Simulation summary

ωB97X-D3(BJ) run on gaseous SiPhCl2⁻, singlet, anion of: dichloro(phenyl)silicon finished: Hirshfeld partial charge on silicon = -0.03 e, Hirshfeld charge on the phenyl ligand = -0.36 e, Hirshfeld charge on each Cl atom = -0.30 e
rev-vdW-DF2 run on amorphous SiO2 with 4.1 OH per nm², band of the symmetric Si-O stretch of O bonded to C and Si (mixed with the skeletal bend at Si bonded to C and three O; one mode per cell) at the reacting site after the step O-H* + SiPh(OMe)3 → O-SiPh(OMe)2* + MeOH, 1.5 nm² cell (remark: one small patch, and a learned potential made the glass; the product may have lower forms) finished: ⟨d⟩ of the stretching bonds = 1.661 Å